First-principles data

Formula  Symmetry  Functional  Electron effective mass [m_0]
CuHgPtO4  Imma  DFT (r2SCAN)  0.45
K2SnS6O21  P-3  DFT (r2SCAN)  3.60
Cs2Rb4BiSb  P-6m2  r2SCAN+rVV10  0.15
Zn<sub>4</sub>FeSe<sub>5</sub>  #8  DFT (r2SCAN)  9.70